DFT results

- a-SiO₂ with an OH site density of 4.1 sites/nm², reaction O-H* + MoCl5 → O-MoCl4* + HCl at a full inhibitor layer of CF3COOH (bound by CF3COOH + OH* → C2O2F3* + H2O; 3.4 per nm²), surface cell area 1.45 nm²: r2SCAN+rVV10 (remark: one patch of a glass that a learned potential made; the slab has a lower form) atoms-in-molecules (AIM) charge of the reacting O atom at the transition state -1.42 e, atoms-in-molecules (AIM) charge of the reacting H atom at the transition state 0.49 e, atoms-in-molecules (AIM) charge of the reacting Mo atom at the transition state 2.16 e, atoms-in-molecules (AIM) charge of the reacting Cl atom at the transition state -0.43 e